First-principles data

## cubic Cu [Fm-3m, no. 225], brittle cleavage along a (111) sheet of Sn solutes occupying Cu lattice sites, Sn areal density 18.09 nm⁻², i.e. 1 per 2D primitive cell, uncharged cell, interlayer spacing 2.06 Å at the cut
r2SCAN+rVV10 on r2SCAN geometries results
remark: not checked against measurements
change in work of separation per Sn solute atom vs. the undoped crystal, without surface relaxation: -0.65 eV
rigid-block cohesive strength estimated at the separation of maximum traction in r2SCAN: 9.07 GPa
estimated change in peak cohesive stress (σ_max − σ_max,pure)/σ_max,pure at the r2SCAN peak-traction opening: -62.3 %